{"compound": "bare W(110)", "system": "reaction Mo(CO)6 → Mo(CO)5* + CO* at a full inhibitor layer of bis(dimethylamino)dimethylsilane (bound by SiMe2(NMe2)2 → SiC4H12N* + C2H6N*; 1.3 per nm²), less one molecule per cell,, 1.48 nm² cell", "method": "optB88-vdW//r²SCAN+rVV10", "remark": "not checked against measurements; an unconfirmed saddle", "saddle-point energy relative to the isolated reactants [eV]": -4.26, "activation barrier from the adsorbed state [eV]": 0.05, "ΔETS, inhibited minus uninhibited surface, each at its best site [eV]": 0.24}
{"compound": "titanium silicide (TiSi2)", "space_group": "No. 63", "system": "F at a vacancy trap on the Ti sublattice", "method": "RPBE on rescaled r²SCAN geometries", "remark": "not checked against measurements", "log₁₀(N_vac/N_host) for a trapped F fraction of 0.5 at T = 100 °C": -24.8, "log₁₀(N_vac/N_host) for a trapped F fraction of 0.5 at T = 400 °C": -14.0, "log₁₀(N_vac/N_host) for a trapped F fraction of 0.5 at T = 800 °C": -9.0}
{"compound": "gaseous WBr5", "method": "PBE0-D3(BJ)", "remark": "spin-orbit coupling is treated only roughly", "magnitude of the electric dipole moment, μ [D]": 0.81, "highest occupied molecular orbital energy [eV]": -6.82, "computed frontier orbital energy gap [eV]": 2.20, "zero-point energy (ZPE) [kJ mol⁻¹]": 11.2, "standard molar entropy S°_m(298 K) [J/(mol K)]": 453}
{"compound": "Hf_Mo–V_S complex in free-standing monolayer 2H-MoS2", "method": "r²SCAN+rVV10", "q at EF = E_VBM + Eg/2 [e]": -1}
{"compound": "fluorinated m-ZrO2(-111) with 18.0 F/nm²", "system": "reaction Zr* + 4 F* + 3 Ga(NMe2)3(g) → Zr vacancy + ZrF(NMe2)3(g) + 3 GaF(NMe2)2(g) at a top Zr atom (originally bonded to already come out onto the surface, 6.4 Å from its site, and has 6 F), in a rebuilt form of the surface, 1.33 nm² cell", "method": "ωB97M-V//r²SCAN+rVV10", "remark": "r2SCAN+rVV10 missed its lab check on which materials etch; the surface has many rebuilt forms, and lower ones may exist; the surface is metastable, as it has a lower form", "energy of the overall reaction per atom removed [eV]": 4.02}
{"compound": "amorphous HfO2 with 6.7 OH per nm²", "system": "reaction O-H* + Hf(MeCp)2Me(OMe) → O-Hf(MeCp)2(OMe)* + CH4 (Hf(MeCp)2Me(OMe) = methoxo(methyl)bis(methylcyclopentadienyl)hafnium) at a full inhibitor layer of butanethiol (bound by BuSH + OH* → C4H9S* + H2O; 3.3 per nm²), 1.19 nm² cell, gas at 10 Pa", "method": "transition-state theory on HSE06-D3(BJ)//r²SCAN+rVV10", "remark": "not checked against measurements; a surface atom is drawn up, over an unknown barrier; an unconfirmed saddle; one patch of a glass that a learned potential made; the separated products may be too high; with estimated vibrations", "log10(net TOF / s⁻¹) at 150 °C, without competing reactions": -24.1, "log10(net TOF / s⁻¹) at 250 °C, without competing reactions": -20.4, "log10(net TOF / s⁻¹) at 350 °C, without competing reactions": -17.9}
{"compound": "polar Pca2₁ ZrO2 with cation-site fractions of 3.12% La and 3.12% Ta", "system": "stress-free, one quasi-random Zr30LaTaO64 cell, single domain, axis 1 the long one and 3 along the polarization as counted from fluorite", "method": "r²SCAN+rVV10", "remark": "not checked against measurements", "d33 [pm/V]": -3.1, "d31 [pm/V]": -3.4, "d32 [pm/V]": -2.7, "d15 [pm/V]": -3.1, "d24 [pm/V]": 9.0, "clamped-film piezoelectric coefficient d33,f along c [pm/V]": -5.08}
{"compound": "otherwise bare Si(001)-2×1", "system": "loss peak (mostly the symmetric Si-H stretch of SiH2 bonded to two Si) in the infrared difference spectrum (after less before, reacting groups only, field normal to the surface, 20 cm-1 line width) of the step SiH2* → Si* + H2(g) (bridging the two atoms of one dimer (Si and Si)), 2.4 nm² cell", "method": "r²SCAN+rVV10", "remark": "the product may have lower forms", "harmonic frequency [cm^-1]": 2199}
{"compound": "low-density amorphous InGaZnO4 (4.75 g/cm³)", "system": "O atom (bonded to 2 Ga and 1 Zn; 3.84 Å from the defect) at interstitial H (charge +1; as a hydroxyl; nearest metals Zn at 2.6 Å, Zn at 2.6 Å and In at 3.1 Å)", "method": "HSE06 on r²SCAN geometries", "remark": "such values missed their lab check; a learned potential made the glass", "¹⁷O QCC (C_Q) [MHz]": 4.93}
{"compound": "wurtzite GaN with Mg on 25% of the cation sites and Ti on 25% of the cation sites", "system": "stress-free, one quasi-random Ga24Mg12Ti12N48 cell", "method": "HSE", "remark": "this method missed its lab check", "computed energy band gap (counting any defect levels) [eV]": 2.78}
{"compound": "F⁻-mediated splitting of InF2(H2O)-OIn(OH)2(H2O) (In2O3 model cluster) at its In–O bond under aqueous conditions", "system": "3 further explicit waters, etchant at 1 mol/L, a path on which the metal first binds the new group", "method": "r²SCAN-D4/SMD//B3LYP-D4", "remark": "this method missed its lab check; includes the metal's uptake of water; the metal may hold too few waters; forms with a further bridge, which can be much lower, were left out", "free energy of the pre-reaction complex with respect to the isolated reactants at 25 °C [kJ mol⁻¹]": -64.2, "activation free energy from the separated reactants to the first transition state (In–F bond formation) at 25 °C [kJ mol⁻¹]": -39.9, "G_rel of the intermediate after coordination of a new non-water ligand to the metal and before bond cleavage (25 °C, reference: separated reactants) [kJ mol⁻¹]": -90.8, "Gibbs free energy of TS2 (In–O bond cleavage) relative to the separated reactants at 25 °C [kJ mol⁻¹]": -39.1, "free energy of the product complex with respect to the isolated reactants at 25 °C [kJ mol⁻¹]": -41.0}
{"compound": "gas-phase reaction GaH2(OH) → GaH(OH) + H", "method": "ωB97M(2)//PBE0-D3(BJ)", "remark": "not checked against measurements", "bond dissociation enthalpy (BDE) at 298 K [kJ mol⁻¹]": 332.2}